According to r2SCAN, CuNiY [P-6m2, hexagonal] has an Y 4d projected DOS at the Fermi level (states/eV per Y atom) of 0.91, a Ni 3d projected DOS at the Fermi level (states/eV per Ni atom) of 0.50 and a Cu 3d projected DOS at the Fermi level (states/eV per Cu atom) of 0.11.